Simulation summary

* Ge_S in free-standing monolayer 2H-MoS2: dielectric-dependent range-separated hybrid r²SCAN lowest-energy charge state for a mid-gap Fermi level 0.00 e, maximum stable defect charge q_max 1 e, most negative stable charge state -2 e
* MoO(OH)Cl adsorbed on Mo/N-terminated β-Mo2N(001): r²SCAN+rVV10//rev-vdW-DF2 (remark: the same calculation in rev-vdW-DF2 missed its lab check) formation energy relative to Mo(s), HCl(g), H2O(g) and H2(g) -4.01 eV
* clean Si(001)-2×1, strained by +3.0% in its plane, reaction Sb (second layer) + Si (top layer) → Sb (top layer) + Si (second layer) (direct exchange between the top two layers; the two bonded atoms swap places directly, with no adatom or vacancy to help), 2.51 nm² cell: rev-vdW-DF2//r²SCAN+rVV10 (remark: not checked against measurements; a bare dimer is flat rather than buckled in some state; its electronic state is in doubt; on this stretched face a flat dimer may be lower) activation energy Ea 0.81 eV, backward reaction barrier 1.61 eV
* low-density amorphous InGaZnO4 (4.75 g/cm³), O atom (bonded to 2 Ga and 1 Zn at 1.83 to 2.05 Å), defect-free, quenched sample 6: r²SCAN with semicore states (remark: such values missed their lab check; a learned potential made the glass) C_Q(¹⁷O) 4.96 MHz
* AlN(10-10), with one F on each top Al and one H on each top N, after adsorbing 4.3 HF per nm², 0.93 nm² cell: HSE06//r²SCAN+rVV10 (remark: a rebuilt layer, which a real surface needn't reach) ΔE_vac vs. the unmodified surface (referenced to the potential deep in the slab) -0.83 eV
* Sn adatom defect in free-standing monolayer WSe2 (2H phase): r²SCAN+rVV10 lowest-energy charge state for a mid-gap Fermi level 0.00 e
* bare Ru(0001) slab, reaction HfCl4 → HfCl3* + Cl* at a full inhibitor layer of trimethoxy(propyl)silane (bound by Si(nPr)(OMe)3 → SiC6H15O3* + ½ H2; 1.9 per nm²), 1.57 nm² cell: r²SCAN+rVV10 (remark: not checked against measurements; from a constrained structure, not a true saddle; the inhibitors move aside, over an unknown barrier; the top may be a constrained point on the way into the layer) TS energy relative to separated reactants -0.35 eV, change in transition-state energy due to the inhibitor (inhibited − uninhibited, most favorable site on each) 2.46 eV
* α-quartz O2Si (space group P3221, #154), nearest-neighbor H(i)–V(O) pair, in its lowest form at each charge: HSE06 (remark: not checked against measurements) shift of the defect formation energy on -1.5% hydrostatic volume change, q = +1, Fermi level pinned at the valence band maximum -26 meV, shift of the defect formation energy on +1.5% hydrostatic volume change, q = +1, Fermi level pinned at the valence band maximum 33 meV, change in defect formation energy at -2% biaxial strain in the (001) plane for charge state +1, with the Fermi level at the VBM -60 meV, change in defect formation energy at +2% biaxial strain in the (001) plane for charge state +1, with the Fermi level at the VBM 82 meV, ΔE_form (-1% strain, uniaxial stress ∥ [100], q = +1, EF at VBM, most stable orientation) -46 meV, ΔE_form (+1% strain, uniaxial stress ∥ [100], q = +1, EF at VBM, most stable orientation) 3 meV
* Al2O3 on (0001) Al0.25Ga0.75N, Al atom (bonded to 2 O at 1.80 to 1.87 Å and 2 N at 1.88 to 1.90 Å; 1.9 Å from the defect's centre; 0.8 Å into the Al0.25Ga0.75N from the interface at the Ga face (0001) of Al0.25Ga0.75N) at an N vacancy (charge +1; 1.5 Å into the Al0.25Ga0.75N from the interface at the Ga face (0001) of Al0.25Ga0.75N) in a stack: r²SCAN ΔSCF on HSE06 geometries (remark: atoms' shifts narrowly missed their lab check; one small model of the interface; the glass has partly ordered; includes a wider rearrangement of the stack; atoms move off their sites; the frozen core made Al's shifts 12% off in test molecules) Al 2p binding energy shift with respect to the same atom without the defect 0.60 eV
* NH3-mediated Ge–O cleavage of Ge(OH)3-OSiH3 in water (cluster model for the oxide of SiGe), 3 further explicit waters, etchant at 1 mol/L, associative path: ωB97M-V/C-PCM//B3LYP-D4 (remark: this method missed its lab check; the change with temperature is unreliable) log10 of the pseudo-first-order Eyring rate constant per bond in s⁻¹ at 80 °C and 1 mol/L etchant 1.4
* wurtzite AlN co-doped with Zn (4.17% of cation sites) and Ta (2.08% of cation sites), stress-free, one quasi-random Al45Zn2TaN48 cell, uniform polarization reversal through the layered hexagonal structure: r2SCAN (remark: not checked against measurements) ferroelectric switching barrier 221.9 meV per formula unit, ΔE between final and initial polarization states, E_final − E_initial, with dopants kept on their original sites 1.5 meV per formula unit, half the switched polarization along c 133.2 μC/cm2
* bare W(110) slab, full inhibitor layer of hexanethiol (bound by HexSH → C6H13S* + ½ H2), 1.48 nm² cell, 6.1 molecules per nm²: r²SCAN+rVV10 average S-W bond length to the surface 2.48 Å, mean Bader (QTAIM) charge of a molecule's largest adsorbed fragment -0.63 e, difference in cell dipole moment, inhibited minus uninhibited surface (positive if its positive end points outward) 2.02 e Å
* Ag migration along the Σ5 (310)[001] symmetric tilt grain boundary in fcc Au: RPBE (remark: the same calculation in r2SCAN missed its lab check; may depend on the cell's width) activation energy for diffusion along [1-30] (including any defect formation energy) 0.59 eV, activation energy difference relative to bulk diffusion, along the easiest direction -0.24 eV, activation energy of the triple product sδD_gb minus that of bulk diffusion (easiest direction) -0.29 eV
* Al3Nb (space group I4/mmm, #139), D022 structure, in tension along [110], other stresses relaxed: r2SCAN frequency of the softest non-translational phonon mode in a small supercell under 17.5% tensile strain (negative values denote imaginary modes) 0.93 THz
* amorphous In-Ga oxide (In:Ga = 1:1), In atom (bonded to 6 O at 2.06 to 2.40 Å), defect-free, quenched sample 2: r²SCAN with semicore states (remark: such values missed their lab check, which had only other elements; a learned potential made the glass) ¹¹⁵In C_Q 257 MHz
* β-CSi, Li(C): DD-RSH-CAM (remark: a charge may not be stable) zero-phonon line for hole capture in charge state +2 1.49 eV, Franck–Condon shift for hole capture at charge +2 0.36 eV, mean phonon energy ħω for hole capture at q = +2 73 meV, S (Huang–Rhys, lower bound) for h⁺ capture at q = +2 5.0, classical activation energy for non-radiative capture of a hole by the defect with charge +2 0.88 eV, Eem (radiative h⁺ capture, initial charge +2) 1.13 eV
* RuCp2 adsorbed on Ge(100)-(2×1), with one OH and one H on each dimer, and every OH on the same side of the row, coverage 0.78 per nm², intact: r²SCAN+rVV10 surface distortion energy 0.06 eV, adsorbate strain energy (distortion/interaction analysis) 0.02 eV, interaction term of the adsorption energy, with adsorbate and surface in their deformed geometries -0.77 eV, nonlocal correlation contribution to the adsorption energy (dispersion) -0.43 eV
* gas-phase reaction Ir(allyl)(chd) → Ir(allyl) + chd, chd: 1,3-cyclohexadiene: r²SCAN-D4//PBE0-D3(BJ) (remark: not checked against measurements) enthalpy of bond dissociation at 298 K 327.3 kJ mol⁻¹
* amorphous 2:1:1 indium-gallium-zinc oxide, H atom (neighbours In at 1.86 Å (which has 4 O); nearest O at 2.43 and 2.69 Å) with the most spin in its sphere at interstitial H (charge 0; as H on metal; nearest metals In at 1.9 Å, Ga at 2.5 Å, In at 3.0 Å, Zn at 3.2 Å and In at 3.3 Å): LAK on r²SCAN geometries (remark: a learned potential made the glass; the structure isn't a minimum in HSE06; this form is never the stable one in HSE06) isotropic ¹H HFCC 632 MHz, A_min(¹H) (hyperfine principal value of smallest magnitude) 631 MHz, ¹H hyperfine interaction along the principal axis of second-strongest coupling 631 MHz, largest-magnitude principal value of the ¹H hyperfine tensor 634 MHz
* H-passivated Si(001)-(2×1) with −3.0% biaxial in-plane strain, reaction PH3(g) + H* → PH2* + H2(g) (exchange with a surface group; the two bonds swap partners) at a surface Si atom, 2.22 nm² cell: transition-state theory on HSE06-D3(BJ)//r²SCAN+rVV10 (remark: not checked against measurements) log10 of the rate in s⁻¹ per unoccupied site for gas-phase reactant at 1 Torr crossing the barrier at 400 °C -11.0, log10 of the rate in s⁻¹ per unoccupied site for gas-phase reactant at 1 Torr crossing the barrier at 600 °C -7.8, log10 of the rate in s⁻¹ per unoccupied site for gas-phase reactant at 1 Torr crossing the barrier at 800 °C -5.7, log10 of the rate in s⁻¹ per unoccupied site for gas-phase reactant at 1 Torr crossing the barrier at 1000 °C -4.2, log k (base 10, s⁻¹) referenced to the adsorbed state, T = 400 °C -3.4
* amorphous indium zinc oxide with an atomic In:Zn ratio of 1:3, O atom (bonded to 2 In and 2 Zn at 2.02 to 2.30 Å), defect-free, quenched sample 4: r2SCAN (remark: such values missed their lab check; a learned potential made the glass) C_Q(¹⁷O) 2.13 MHz, quadrupolar asymmetry 0.67
* gas-phase dissociative ionization e⁻ + SiF3(OEt) → SiF2(OEt) + F⁺ + 2 e⁻: PBE0-D3(BJ)//ωB97X-D3(BJ) (remark: not checked against measurements) thermodynamic energy threshold E_thr at 0 K 24.19 eV
* Al2Ca (space group Fd-3m, #227), Ca(Al): r²SCAN + defect scattering theory (remark: not checked against measurements) specific residual resistivity (dilute limit) 17.4 μΩ cm per at.%
* clean (001) face of HfO2 in the monoclinic phase, surface Hf atom (bonded to 6 O; 0.9 Å below the adsorbate-free surface's top heavy atom) beside reacted acetylacetone (enol) (split into C5H7O2 (on Hf) and H (on O)), coverage 0.95 per nm²: PBEsol ΔSCF on r²SCAN+rVV10 geometries (remark: its lab check passed, but had no case like this; the surface is metastable, as it has a lower form; its calibration, in a metal, may not carry over; other products may be lower; less sure for a transition metal in a compound) Hf 4f7/2 BE (vs. E_vac of the adsorbate-free surface, one-point calibration to experiment) 21.68 eV
* rutile TiO2 with 1 Ti replaced by Nd and 1 by Ta in a supercell of 8 formula units, lowest arrangement found, stress-free, space group P1, the ideal rutile cell's axes a ≤ b: PBEsol (remark: the same calculation in PBEsol on the r2SCAN+rVV10 structure missed its lab check; functionals give different forms of the rutile cell) optical relative permittivity parallel to a 5.31, high-frequency dielectric constant along b 5.40, optical permittivity ε∞ along c 6.49
* cyclo[C(CH2CH3)CH2CH2CH2CH2](a) → cyclo[C(CH2CH3)CH2CH2CH2CH](a) + H(a) step on a RuAl(100) slab with Al termination: optB88-vdW//rev-vdW-DF2 (remark: not checked against measurements) reaction energy for separately adsorbed reactants and products 0.11 eV
* Ni2Al3 (space group P-3m1), Si on Al's site, the 1a Al site: PBEsol (remark: not checked against measurements) formation energy above that of the most favorable Si site, at the Ni-rich extreme where the formation energy of a native defect falls to zero 0.00 eV, formation energy above that of the most favorable Si site, at the Al-rich extreme where the formation energy of a native defect falls to zero 0.03 eV, relative formation energy of Si (most stable site = 0) at chemical potentials midway between the two limits 0.00 eV
* RuCp2 adsorbate on the bare Cu(111) surface, coverage 1.14 per nm², intact: r²SCAN+rVV10 (remark: this method missed its lab check) binding energy to the surface (negative if bound) -0.78 eV
* *Al(C2H5)Cl → *Al(C2H5) + *Cl on the Al/Ir-terminated IrAl(110) facet: rev-vdW-DF2 (remark: this method puts whole depositions too far uphill) reaction energy for separately adsorbed reactants and products 0.13 eV
* elementary step CH3C(N)NC(CH2)CH2* → CH2C(CH2)NC(CH2)N* + H* on the Ni-terminated (100) surface of δ-Ni2Si (axes b < a < c): rev-vdW-DF2 (remark: this method missed its lab check) activation energy from the adsorbed reactant 1.11 eV
* freestanding HfO2 membrane with (101) faces and 6 cation layers, derived from the tetragonal P42/nmc polymorph, indexed on a 3.6 × 3.6 × 5.2 Å cell, bare, doped with 1 Ce for Hf per 45 Å² cell, dopants in the second cation layer: r²SCAN+rVV10 (remark: not checked against measurements; the doped film is only metastable; the k-mesh can miss a band edge) depth of the valence band maximum below the vacuum level of the face near the dopants 7.16 eV, ionization energy at the surface far from the dopants 7.16 eV, EEA at the dopant-side face 5.23 eV, electron affinity (EA) at the face farther from the dopants 5.23 eV, theoretical band gap Eg (counting any surface states) 1.92 eV
* the aqueous oxidation of the Ge-Si bond of Ge(SiH3)2(OH)-SiH3 (a cluster model of SiGe) by peracetic acid, 3 further explicit waters, etchant at 1 mol/L, multistep oxidation: LC-ωPBE-D3(BJ)/SMD//B3LYP-D4 (remark: this method missed its lab check; the change with temperature is unreliable; the vibrations don't confirm a saddle; ωB97M-V's barriers for Ge and SiGe are far above those from measured etch rates) log10 of the pseudo-first-order Eyring rate constant per bond in s⁻¹ at 80 °C and 1 mol/L etchant -1.8